{"formula": "Ga7PAs6", "sg": "No. 119", "xc": "MACE-MPA-0 (machine-learned potential)", "heat of formation [eV/atom]": -0.36}
{"formula": "PdAg3", "sg": "I4/mmm", "xc": "r2SCAN", "heat of formation [eV/atom]": -0.07}